Simulation summary

## WTaCSi (R3m)
MACE-MPA-0 (machine-learned potential) results
elastic tensor component C44: 39.68 GPa
Poisson's ratio (Voigt–Reuss–Hill average): 0.350
speed of sound (longitudinal, polycrystalline): 4.379 km/s
transverse wave speed cT in a polycrystalline solid: 2.105 km/s
Debye temperature ΘD from the average sound velocity: 296.9 K

## delafossite CuInO2 (R-3m, rhombohedral)
MACE-MPA-0+D3(BJ) (machine-learned potential) results
elastic tensor component C44: 12.78 GPa

## tetragonal Ga4P2AsSb (P-42m, tetragonal), in the unit cell of In4P2AsSb
MACE-MPA-0+D3(BJ) (machine-learned potential) results
elastic tensor component C44: 34.97 GPa
Poisson's ratio (Voigt–Reuss–Hill average): 0.025
speed of sound (longitudinal, polycrystalline): 3.830 km/s
transverse wave speed cT in a polycrystalline solid: 2.674 km/s
Debye temperature ΘD from the average sound velocity: 282.7 K

## tetragonal Ga2AlP3 (I-4m2, tetragonal), in the unit cell of Ga2AlAs3
SevenNet-l3i5 (machine-learned potential) results
elastic tensor component C44: 47.11 GPa
Poisson's ratio (Voigt–Reuss–Hill average): 0.122
speed of sound (longitudinal, polycrystalline): 5.572 km/s
transverse wave speed cT in a polycrystalline solid: 3.656 km/s
Debye temperature ΘD from the average sound velocity: 414.4 K

## Sr3MgNb2O9 (P-3m1)
SevenNet-l3i5 (machine-learned potential) results
elastic tensor component C44: 58.27 GPa
Poisson's ratio (Voigt–Reuss–Hill average): 0.291
speed of sound (longitudinal, polycrystalline): 6.551 km/s
transverse wave speed cT in a polycrystalline solid: 3.558 km/s
Debye temperature ΘD from the average sound velocity: 498.0 K

## tetragonal LuPtIn2 (P4/mmm, tetragonal)
PET-OMat-S (machine-learned potential) results
elastic tensor component C44: 37.17 GPa
Poisson's ratio (Voigt–Reuss–Hill average): 0.347

## tetragonal Hg6S5Se (P-4m2, tetragonal)
PBE+D3(BJ) results
remark: doubtful
elastic tensor component C44: 19.57 GPa
Poisson's ratio (Voigt–Reuss–Hill average): 0.397
speed of sound (longitudinal, polycrystalline): 3.086 km/s
transverse wave speed cT in a polycrystalline solid: 1.274 km/s
Debye temperature ΘD from the average sound velocity: 143.6 K

## rhombohedral AsIn3O6 (R3, rhombohedral)
SevenNet-0 (machine-learned potential) results
elastic tensor component C44: 27.96 GPa
Poisson's ratio (Voigt–Reuss–Hill average): 0.386
speed of sound (longitudinal, polycrystalline): 4.502 km/s
transverse wave speed cT in a polycrystalline solid: 1.937 km/s
Debye temperature ΘD from the average sound velocity: 274.9 K

## tetragonal SrZrRu2Si2 (P4mm, tetragonal)
MACE-MPA-0 (machine-learned potential) results
elastic tensor component C44: 36.12 GPa
Poisson's ratio (Voigt–Reuss–Hill average): 0.287
speed of sound (longitudinal, polycrystalline): 5.101 km/s
transverse wave speed cT in a polycrystalline solid: 2.787 km/s
Debye temperature ΘD from the average sound velocity: 338.8 K

## trigonal ordered Si0.5Ge0.5 (P-3m1, trigonal)
DFT (PBEsol) results
elastic tensor component C44: 42.38 GPa

## SnGe (P3m1)
GFN1-xTB (tight binding) results
elastic tensor component C44: 15.30 GPa
Poisson's ratio (Voigt–Reuss–Hill average): 0.404
Vickers hardness predicted by an empirical model: 1.823 GPa
speed of sound (longitudinal, polycrystalline): 3.665 km/s
transverse wave speed cT in a polycrystalline solid: 1.471 km/s
Debye temperature ΘD from the average sound velocity: 162.4 K

## tetragonal CuMn2O3 (I4/mmm, tetragonal)
SevenNet-0 (machine-learned potential) results
elastic tensor component C44: 41.57 GPa
Poisson's ratio (Voigt–Reuss–Hill average): 0.391
speed of sound (longitudinal, polycrystalline): 5.674 km/s
transverse wave speed cT in a polycrystalline solid: 2.400 km/s
Debye temperature ΘD from the average sound velocity: 367.3 K

## rhombohedral ordered Cs0.5Rb0.5Br (R-3m, rhombohedral)
PET-MAD-S 1.6 (machine-learned potential) results
elastic tensor component C44: 10.36 GPa
Poisson's ratio (Voigt–Reuss–Hill average): 0.264
speed of sound (longitudinal, polycrystalline): 2.399 km/s
transverse wave speed cT in a polycrystalline solid: 1.358 km/s
Debye temperature ΘD from the average sound velocity: 126.3 K

## bcc W
LAK results
elastic tensor component C44: 138.8 GPa
Poisson's ratio (Voigt–Reuss–Hill average): 0.288
speed of sound (longitudinal, polycrystalline): 5.183 km/s
transverse wave speed cT in a polycrystalline solid: 2.827 km/s
Debye temperature ΘD from the average sound velocity: 371.2 K
experimental value: C44 151 GPa (bcc, single crystal, 298 K), Poisson's ratio 0.28 (wire), longitudinal speed of sound 5220 m/s (298 K, annealed), transverse speed of sound 2890 m/s (298 K, annealed), Debye temperature 388 K (bcc, 0 K, calorimetric)

## rhombohedral ordered Sc0.8Ga0.2N (R-3m, rhombohedral)
MACE-MPA-0 (machine-learned potential) results
elastic tensor component C44: 116.2 GPa
Poisson's ratio (Voigt–Reuss–Hill average): 0.229
speed of sound (longitudinal, polycrystalline): 8.881 km/s
transverse wave speed cT in a polycrystalline solid: 5.265 km/s
Debye temperature ΘD from the average sound velocity: 778.2 K

## tetragonal In2GaP3 (I-4m2, tetragonal)
PET-OMat-S+D3(BJ) (machine-learned potential) results
elastic tensor component C44: 47.32 GPa
Poisson's ratio (Voigt–Reuss–Hill average): 0.283
Vickers hardness predicted by an empirical model: 5.334 GPa
speed of sound (longitudinal, polycrystalline): 5.048 km/s
transverse wave speed cT in a polycrystalline solid: 2.776 km/s
Debye temperature ΘD from the average sound velocity: 320.8 K